Simulation summary

DFT (r2SCAN) predicts that an O atom (neighbours Zn at 1.95 Å (which has 4 O), Zn at 1.97 Å (4 O), Zn at 2.01 Å (4 O), Ga at 2.05 Å (3 O); 2.4 Å from the defect) at an O vacancy holding one H (charge -1; as H on metal; the missing O was bonded to 2 Ga and 1 Zn; nearest metals Ga at 1.4 Å, Ga at 1.6 Å, Zn at 1.7 Å, Zn at 3.2 Å and Zn at 3.3 Å) in amorphous Ga-Zn oxide (Ga:Zn = 1:5) (remark: such values missed their lab check; a learned potential made the glass; it may ionize in a larger cell; metals trap two of the electrons, and in HSE06 such forms are almost never as stable as charge +1) has a quadrupole coupling C_Q of ¹⁷O of -2.53 MHz and a field-gradient asymmetry η of 0.37. DFT (r2SCAN) predicts that an O atom (bonded to 2 Ga and 1 Zn; 3.69 Å from the defect) at an O vacancy (charge +2; the missing O was bonded to 1 In, 2 Ga and 1 Zn; nearest metals In at 2.0 Å, Ga at 2.3 Å, Zn at 2.4 Å, Ga at 2.4 Å and In at 2.7 Å) in amorphous In-Ga-Zn oxide (In:Ga:Zn = 1:3:2) (remark: such values missed their lab check; a learned potential made the glass; includes a lasting rearrangement of the glass) has a quadrupole coupling C_Q of ¹⁷O of -4.70 MHz and a field-gradient asymmetry η of 0.56. HSE06 on r2SCAN geometries predicts that an O atom (bonded to 1 Ga and 2 Zn; 3.86 Å from the defect) at an O vacancy (charge 0; the missing O was bonded to 3 Zn; nearest metals Zn at 1.6 Å, Zn at 1.7 Å, Zn at 2.1 Å, Zn at 3.0 Å and Zn at 3.0 Å) in amorphous oxide with a metal composition of In:Ga:Zn = 1:1:4 (remark: such values missed their lab check; a learned potential made the glass) has a quadrupole coupling C_Q of ¹⁷O of 6.05 MHz. LAK on r2SCAN geometries gives an O atom (bonded to 2 Ga and 1 Zn at 1.85 to 2.04 Å) in InGaZnO4 quenched into the amorphous state at 3 K ps⁻¹ (sample 6, generated by quenching, no defect introduced) (remark: such values missed their lab check; a learned potential made the glass) a quadrupole coupling C_Q of ¹⁷O of 4.22 MHz. LAK on r2SCAN geometries predicts that an O atom (bonded to 3 Ga at 1.86 to 1.94 Å) in amorphous In-Ga-Zn oxide (In:Ga:Zn = 1:4:1) (defect-free, quenched sample 8) (remark: such values missed their lab check; a learned potential made the glass) has a quadrupole coupling C_Q of ¹⁷O of 5.03 MHz. HSE06 on r2SCAN geometries gives an O atom (bonded to 3 Zn; to 1 In and 3 Zn without the defect; 2.92 Å from the defect) at interstitial H (charge -1; as H on metal; nearest metals Zn at 1.6 Å, In at 1.9 Å, Ga at 2.5 Å, Ga at 3.0 Å and Ga at 3.4 Å) in amorphous oxide with a metal composition of In:Ga:Zn = 1:1:2 (remark: such values missed their lab check; a learned potential made the glass; usually not the lowest form at this charge; includes a lasting rearrangement of the glass) a quadrupole coupling C_Q of ¹⁷O of 2.88 MHz. DFT (r2SCAN) predicts that an O atom (bonded to 2 In and 2 Zn; 2.95 Å from the defect) at an O vacancy (charge 0; the missing O was bonded to 4 Zn; nearest metals Zn at 1.6 Å, Zn at 1.7 Å, Zn at 1.8 Å, Zn at 2.5 Å and In at 3.0 Å) in amorphous In-Zn mixed oxide with a molar In-to-Zn ratio of 1:5 (remark: such values missed their lab check; a learned potential made the glass; it may ionize in a larger cell; the sign means little, as η is near 1) has a quadrupole coupling C_Q of ¹⁷O of 2.63 MHz and a field-gradient asymmetry η of 0.94. LAK on r2SCAN geometries predicts that an O atom (bonded to 1 In and 2 Ga at 1.84 to 2.26 Å) in amorphous In-Ga-Zn oxide (In:Ga:Zn = 1:2:1) (defect-free, quenched sample 5) (remark: such values missed their lab check; a learned potential made the glass) has a quadrupole coupling C_Q of ¹⁷O of 5.59 MHz. r2SCAN with semicore states predicts that an O atom (bonded to 1 In and 2 Ga at 1.86 to 2.25 Å) in amorphous In-Ga oxide (In:Ga = 1:2) (defect-free, quenched sample 6) (remark: such values missed their lab check; a learned potential made the glass) has a quadrupole coupling C_Q of ¹⁷O of 6.02 MHz. r2SCAN with semicore states gives an O atom (bonded to 1 In, 2 Ga and 1 Zn at 1.92 to 2.29 Å) in amorphous In-Ga-Zn oxide (In:Ga:Zn = 2:1:1) (defect-free, quenched sample 8) (remark: such values missed their lab check; a learned potential made the glass) a quadrupole coupling C_Q of ¹⁷O of 1.47 MHz. LAK on r2SCAN geometries predicts that an O atom (bonded to 2 In and 2 Zn; 3.33 Å from the defect) (the higher in coupling of 2 such) at an O vacancy (charge +2; the missing O was bonded to 2 In and 2 Zn; nearest metals In at 2.2 Å, Zn at 2.5 Å, Zn at 2.5 Å, Zn at 2.9 Å and Zn at 3.2 Å) in amorphous oxide with a metal composition of In:Ga:Zn = 5:1:6 (remark: such values missed their lab check; a learned potential made the glass; includes a lasting rearrangement of the glass) has a quadrupole coupling C_Q of ¹⁷O of 3.30 MHz. LAK on r2SCAN geometries predicts that an O atom (bonded to 1 In and 2 Ga; 2.58 Å from the defect) at interstitial H (charge -1; as a hydroxyl; nearest metals Zn at 2.4 Å, Zn at 2.5 Å, Ga at 2.9 Å, Ga at 3.2 Å and In at 3.3 Å) in amorphous oxide with a metal composition of In:Ga:Zn = 3:1:2 (remark: such values missed their lab check; a learned potential made the glass; it may ionize in a larger cell; metals trap two of the electrons, and in HSE06 such forms are almost never as stable as charge +1; includes a lasting rearrangement of the glass) has a quadrupole coupling C_Q of ¹⁷O of 5.20 MHz. HSE06 on r2SCAN geometries predicts that an O atom (bonded to 2 In, 1 Ga and 1 Zn; 3.36 Å from the defect) at an O vacancy (charge 0; the missing O was bonded to 2 In and 1 Zn; nearest metals In at 2.0 Å, Zn at 2.3 Å, In at 2.6 Å, Zn at 2.6 Å and In at 3.0 Å) in amorphous oxide with a metal composition of In:Ga:Zn = 2:1:3 (remark: such values missed their lab check; a learned potential made the glass; it may ionize in a larger cell) has a quadrupole coupling C_Q of ¹⁷O of -2.81 MHz. HSE06 on r2SCAN geometries predicts that an O atom (bonded to 3 In and 1 Ga; 2.49 Å from the defect) at an O vacancy holding two H (charge 0; as two H on metals; the missing O was bonded to 3 In and 1 Zn; nearest metals In at 2.1 Å, In at 2.1 Å, Zn at 2.3 Å, In at 2.5 Å and Zn at 2.9 Å) in amorphous oxide with a metal composition of In:Ga:Zn = 3:1:1 (remark: such values missed their lab check; a learned potential made the glass) has a quadrupole coupling C_Q of ¹⁷O of 1.98 MHz. HSE06 on r2SCAN geometries gives an O atom (bonded to 2 In and 2 Zn; 3.50 Å from the defect) at interstitial H (charge -1; as a hydroxyl; nearest metals Zn at 2.3 Å, Zn at 2.4 Å, In at 2.8 Å, Zn at 3.0 Å and In at 3.0 Å) in amorphous In-Zn mixed oxide with a molar In-to-Zn ratio of 1:2 (remark: such values missed their lab check; a learned potential made the glass; it may ionize in a larger cell; metals trap two of the electrons, and in HSE06 such forms are almost never as stable as charge +1; the sign means little, as η is near 1) a quadrupole coupling C_Q of ¹⁷O of 2.41 MHz. LAK on r2SCAN geometries gives an O atom (bonded to 2 Ga and 1 Zn; 3.25 Å from the defect) at interstitial H (charge -1; as a hydroxyl; nearest metals Zn at 2.5 Å, Ga at 2.5 Å, Zn at 2.6 Å, Ga at 2.7 Å and Zn at 2.8 Å) in amorphous Ga-Zn mixed oxide with a molar Ga-to-Zn ratio of 1:2 (remark: such values missed their lab check; a learned potential made the glass; it may ionize in a larger cell; metals trap two of the electrons, and in HSE06 such forms are almost never as stable as charge +1) a quadrupole coupling C_Q of ¹⁷O of 3.92 MHz. LAK on r2SCAN geometries gives an O atom (bonded to 3 Ga; 2.87 Å from the defect) at interstitial H (charge -1; as H on metal; nearest metals Ga at 1.5 Å, Ga at 2.5 Å, Ga at 2.8 Å, Ga at 3.0 Å and Ga at 3.2 Å) in am-Ga2O3 (remark: such values missed their lab check; a learned potential made the glass; usually not the lowest form at this charge; includes a lasting rearrangement of the glass; the sign means little, as η is near 1) a quadrupole coupling C_Q of ¹⁷O of -3.26 MHz. HSE06 on r2SCAN geometries predicts that an O atom (bonded to 2 Ga and 2 Zn; 2.96 Å from the defect) at an O vacancy (charge +2; the missing O was bonded to 3 Ga; nearest metals Ga at 2.0 Å, Ga at 2.2 Å, Ga at 2.2 Å, Ga at 3.1 Å and Ga at 3.6 Å) in amorphous Ga-Zn mixed oxide with a molar Ga-to-Zn ratio of 5:1 (remark: such values missed their lab check; a learned potential made the glass; the sign means little, as η is near 1) has a quadrupole coupling C_Q of ¹⁷O of 3.71 MHz. DFT (r2SCAN) predicts that an O atom (bonded to 3 In; 2.70 Å from the defect) (the higher in coupling of 2 such) at an O vacancy with one H 2.1 Å away (charge -1; as H on metal; the missing O was bonded to 3 In and 1 Zn; the metals nearest to the vacant site are In at 1.6 Å, In at 1.8 Å, Zn at 2.4 Å, In at 2.8 Å and In at 3.5 Å) in amorphous oxide with a metal composition of In:Ga:Zn = 10:1:1 (remark: such values missed their lab check; a learned potential made the glass; it may ionize in a larger cell; metals trap two of the electrons, and in HSE06 such forms are almost never as stable as charge +1) has a quadrupole coupling C_Q of ¹⁷O of 5.83 MHz and a field-gradient asymmetry η of 0.36. LAK on r2SCAN geometries predicts that an O atom (bonded to 2 In and 2 Ga; 3.65 Å from the defect) at interstitial H (charge -1; as a hydroxyl; nearest metals Ga at 2.3 Å, Ga at 2.4 Å, In at 2.6 Å, In at 2.8 Å and Ga at 3.0 Å) in amorphous In-Ga mixed oxide with a molar In-to-Ga ratio of 2:1 (remark: such values missed their lab check; a learned potential made the glass; it may ionize in a larger cell; metals trap two of the electrons, and in HSE06 such forms are almost never as stable as charge +1; includes a lasting rearrangement of the glass) has a quadrupole coupling C_Q of ¹⁷O of -2.71 MHz. DFT (r2SCAN) predicts that an O atom (bonded to 3 Ga; 3.68 Å from the defect) at an O vacancy with two H 4.2 and 7.2 Å away (charge +2; as one H on metal and a hydroxyl; the missing O was bonded to 3 Ga; the metals nearest to the vacant site are Ga at 1.9 Å, Ga at 2.2 Å, Ga at 2.3 Å, Ga at 3.0 Å and Ga at 3.0 Å) in amorphous In-Ga mixed oxide with a molar In-to-Ga ratio of 1:5 (remark: such values missed their lab check; a learned potential made the glass) has a quadrupole coupling C_Q of ¹⁷O of 4.07 MHz and a field-gradient asymmetry η of 0.71. LAK on r2SCAN geometries predicts that an O atom (bonded to 3 In and 1 Zn; 3.01 Å from the defect) at an O vacancy (charge +2; the missing O was bonded to 3 In and 1 Zn; nearest metals Zn at 2.0 Å, In at 2.4 Å, In at 2.5 Å, In at 2.6 Å and In at 3.3 Å) in amorphous In-Zn mixed oxide with a molar In-to-Zn ratio of 2:1 (remark: such values missed their lab check; a learned potential made the glass) has a quadrupole coupling C_Q of ¹⁷O of -3.45 MHz. HSE06 on r2SCAN geometries gives an O atom (bonded to 2 In and 1 Ga; 3.90 Å from the defect) at interstitial H (charge -1; as a hydroxyl; nearest metals Ga at 2.3 Å, Ga at 2.4 Å, In at 2.8 Å, In at 3.0 Å and In at 3.1 Å) in amorphous In-Ga mixed oxide with a molar In-to-Ga ratio of 3:1 (remark: such values missed their lab check; a learned potential made the glass; it may ionize in a larger cell; metals trap two of the electrons, and in HSE06 such forms are almost never as stable as charge +1) a quadrupole coupling C_Q of ¹⁷O of 4.27 MHz. DFT (r2SCAN) gives an O atom (bonded to 2 Ga and 1 Zn; 2.94 Å from the defect) at an O vacancy (charge 0; the missing O was bonded to 2 Ga and 2 Zn; nearest metals Ga at 1.5 Å, Zn at 1.6 Å, Zn at 2.3 Å, Ga at 2.7 Å and Ga at 3.5 Å) in amorphous oxide with a metal composition of In:Ga:Zn = 1:3:6 (remark: such values missed their lab check; a learned potential made the glass) a quadrupole coupling C_Q of ¹⁷O of 5.73 MHz and a field-gradient asymmetry η of 0.31.